First-principles data

| Compound | Case | Functional | Remark | Result |
|---|---|---|---|---|
| InGaZnO<sub>4</sub> with an amorphous structure | O atom (bonded to 3 In and 1 Zn; 3.17 Å from the defect) at an O vacancy (charge 0; the missing O was bonded to 1 In, 1 Ga and 1 Zn; nearest metals In at 1.6 Å, Ga at 1.7 Å, Zn at 2.2 Å, Zn at 3.0 Å and Ga at 3.6 Å) | LAK on r²SCAN geometries | such values missed their lab check; a learned potential made the glass | ¹⁷O quadrupolar coupling constant C_Q -2.61 MHz |
| clean CoSi<sub>2</sub>(111) with the surface stacking sequence Si/Co/Si | Mo atom (in F4Mo; bonded to 4 F, and to Co of the surface) of reacted MoF6 (split into F4Mo (on Co and Si) and 2 × F (on Si)), at a coverage of 0.91/nm² | r²SCAN on r²SCAN+rVV10 geometries | other products may be lower | ground-state partial charge on Mo from Bader analysis 2.06 e; final-state Bader charge of Mo, including the core-hole charge 1.66 e; Bader electron gain ΔN of the adsorbate in response to core ionization (overestimates the transferred charge) 1.28 |
| hydrogen-terminated silicon (111) with one Si-H bond per top-layer atom | etch step (*Si)SiF3 + HCl(g) → *SiH + SiClF3(g) (HCl breaking the last Si-Si back bond), simulation box with 1.15 nm² in-plane area | transition-state theory on HSE06-D3(BJ)//r²SCAN+rVV10 with a CCSD(T) cluster correction | r2SCAN+rVV10 missed its lab check on barriers | common logarithm of the rate in s⁻¹ per empty site for crossing the barrier from the gas at 1 Torr and 25 °C -28.1; common logarithm of the rate in s⁻¹ per empty site for crossing the barrier from the gas at 1 Torr and 250 °C -15.0; common logarithm of the rate in s⁻¹ per empty site for crossing the barrier from the gas at 1 Torr and 600 °C -7.9; log10 of the rate constant in s⁻¹ for reaction from the adsorbed state at 25 °C -21.8; log10 of the rate constant in s⁻¹ for reaction from the adsorbed state at 250 °C -7.7 |
| Ru adatom on freestanding pristine 1H-MoS<sub>2</sub> monolayer, biaxially stretched by 6% | - | RPBE on r²SCAN+rVV10 geometries | not checked against measurements; may not be converged; a trap on the path costs more to leave; assumes that the spin changes freely | penetration barrier through the sheet from the landing site 0.67 eV |
| monoclinic ZrO<sub>2</sub>, space group P21/c, with Ga on 3.12% and Ta on 3.12% of cation sites | zero stress, one Zr<sub>30</sub>GaTaO<sub>64</sub> special quasirandom structure (SQS) | HSE06 on r²SCAN+rVV10 geometries | not checked against measurements | theoretical band-gap energy (counting any defect levels) 5.11 eV |
| GaN | N-on-Ga antisite defect (NGa), charge -1, spin 1/2, about Cs symmetry, nucleus: Ga with 4 N at 1.91 to 1.98 Å, 3.0 Å from the atom with the most spin, mean of 2 alike | r²SCAN on HSE06 geometries | - | C<sub>Q</sub>(⁶⁹Ga) 14.9 MHz; atomic spin population (Voronoi partitioning) 0.011 electrons |
| SiGe (F-43m) with Tl on 6.25% of the Si sites (1.5×10²¹ cm⁻³) | ordered alloy, periodic array of neutral dopants, at the undoped r2SCAN lattice, no spin-orbit coupling | LAK on r²SCAN geometries | not checked against measurements | number of free holes per dopant atom 1 |
| wurtzite Al0.75Sc0.25N with Ti on 12.5% of the cation sites and compensating vacancies on 4.17% of the cation sites | stress-free, one quasi-random Al28Sc12Ti6N48 cell, single domain | r²SCAN+rVV10 | this method missed its lab check; functionals disagree widely | effective thin-film piezoelectric constant d33,f, clamped in plane, along c 24.05 pm/V |
| barium-doped tetragonal Hf<sub>0.5</sub>Zr<sub>0.5</sub>O<sub>2</sub> (space group P42/nmc) with Ba on 3.12% of its cation sites and compensating vacancies on 1.56% of its O sites | +1% biaxial strain relative to the polar phase's (001) plane, lowest-energy orientation for this phase, one Zr<sub>16</sub>Hf<sub>15</sub>BaO<sub>63</sub> SQS cell | HSE06 on r²SCAN+rVV10 geometries | not checked against measurements; the tetragonal cell is distorted, and is tetragonal only on average | theoretical band-gap energy (counting any defect levels) 5.72 eV |
| gas-phase reaction GeMe3(NSi2H6) → GeMe3 + NSi2H6 | NSi2H6: disilylamido | a collision-limit estimate on ωB97M(2)//PBE0-D3(BJ) | not checked against measurements | common logarithm of an upper bound on the high-pressure-limit rate constant in s⁻¹ at 200 °C -26.2; common logarithm of an upper bound on the high-pressure-limit rate constant in s⁻¹ at 300 °C -18.2; common logarithm of an upper bound on the high-pressure-limit rate constant in s⁻¹ at 400 °C -12.6 |
| amorphous hydrogenated carbon (a-C:H) containing 36 at.% hydrogen (C<sub>96</sub>H<sub>54</sub> model) | reaction C=C + HF → C(F)-CH of one molecule with one C=C bond, at one 1.34 Å bond picked as typical, with the attacked C bonded to 3 C, and the double bond's other C to 1 H and 2 C at angles of 118° and 118° to the bond | r²SCAN+rVV10 | this method missed its lab check on reaction energies; the glass is a bond-switching model | reaction free energy (25 °C, 1 bar of each gas) 0.56 eV; reaction free energy (400 °C, 1 bar of each gas) 1.18 eV; reaction free energy (900 °C, 1 bar of each gas) 2.00 eV |
| the aqueous equilibrium [Au(H2O)4]³⁺ + C2H7NO ⇌ [Au(C2H7NO)(H2O)3]³⁺ + H2O | ligand, in any protonation state: ethanolamine | PBE0-D3(BJ)/SMD//B3LYP-D4 with 12 explicit outer waters | the same calculation in ωB97M-V/SMD missed its lab check; the method's mean absolute error on like measurements is 2.2 log units | log10 of the stability constant at 25 °C 14.3 |